Calculated properties

A (01-15) slab of rhombohedral C2TiV2 (R-3m) was studied in r²SCAN, where its work function φ equals 4.43 eV. Within r²SCAN, a (110) slab of cubic AgMg2Sc (Fm-3m) is found to have a work function φ of 3.81 eV. The (311) surface of Fe3Pd (Fm-3m) was studied in r²SCAN, where its work function φ equals 4.06 eV. Within r²SCAN, a (111) slab of L12 Pd3Ti is found to have a work function φ of 4.96 eV. Within r²SCAN, a (411) slab of tetragonal Fe4Pt5 (I4/mmm) is found to have a work function φ of 4.81 eV. Within r²SCAN, a (310) slab of tetragonal Fe4Si7Ta4 (I4/mmm) is found to have a work function φ of 4.63 eV. A (001) slab of tetragonal AuSe2Sn3 (I4/mmm) was studied in r2SCAN+rVV10, where its work function φ equals 4.12 eV. Within r2SCAN+rVV10, a (001) slab of tetragonal La5PbTe4 (I4/m) is found to have a work function φ of 2.92 eV. A (010) slab of monoclinic As2S6Te (C2/m) was studied in r2SCAN+D4, where its work function φ equals 5.30 eV. A (10-14) slab of rhombohedral HfN2Ti (R-3m) was studied in r2SCAN+rVV10, where its work function φ equals 2.45 eV. Within r2SCAN+rVV10, a (112) slab of orthorhombic GdSb2 (Cmce) is found to have a work function φ of 4.34 eV. Within r²SCAN, a (02-21) slab of rhombohedral Cd6InLi12 (R-3) is found to have a work function φ of 3.06 eV.